First-principles data

Al(CH3)3* + RhCl(CO)2* → Al(CH3)3Cl* + Rh(CO)2* step on the (110) surface of RhAl with mixed Al/Rh termination | harmonic transition-state theory on rev-vdW-DF2 (remark: this method missed its lab check on barriers; a pose with a barely broken bond is lower) | log10 of the reverse rate constant in s⁻¹ at 300 °C, per site at unit coverages: 8.3